Simulation summary

We ran PBEsol on r²SCAN geometries on Hf on Ta's site in amorphous Ru50Ta50 (mean over sites) (remark: the same calculation in r2SCAN missed its lab check; a learned potential made the glass; only 2 sites gave a value; sites were chosen for an easy hop of the host's atom) and found that its activation energy of the vacancy hop relative to Ta's own (barrier difference less binding) is -0.45 eV.
When Ir substituted at the Ta position in non-crystalline Ta36Si14N50 (site-averaged) is calculated with DFT-r2SCAN (remark: not checked against measurements; a learned potential made the glass; some hops end in hardly any well; some hops differ from the host atom's; only 1 site gave a value; sites were chosen for an easy hop of the host's atom), the activation energy of the vacancy hop relative to Ta's own (barrier difference less binding) is 0.84 eV.
We ran DFT-r2SCAN on Sn substituted at the Ta position in non-crystalline Ta4N5 (site-averaged) (remark: not checked against measurements; a learned potential made the glass; only 1 site gave a value; sites were chosen for an easy hop of the host's atom) and found that its activation energy of the vacancy hop relative to Ta's own (barrier difference less binding) is -0.79 eV.
We ran RPBE on r²SCAN geometries on Au substituted at the Ta position in non-crystalline Ru50Ta50 (site-averaged) (remark: the same calculation in r2SCAN missed its lab check; a learned potential made the glass; only 2 sites gave a value; sites were chosen for an easy hop of the host's atom) and found that its activation energy of the vacancy hop relative to Ta's own (barrier difference less binding) is -0.17 eV.